1. boron replacing a dangling-bond carbon atom back-bonded to three silicon atoms close to the interface of SiO₂ with the polar surfaces of 4H-SiC, 1.0 Å deep in 4H-SiC, interface 2, C-face (0001̄) 4H-SiC/SiO₂: TASK (remark: one site in one model; one charge is only metastable; the same calculation in HSE06 missed its lab check) Fermi level above the 4H-SiC VBM at which charge states -1 and -2 have equal formation energy 3.45 eV